First-principles data

r²SCAN gives orthorhombic PdNiSi2 (space group Pmn21, No. 31) a density of states within about 0.2 eV of the Fermi level of 0.290 states/eV per atom.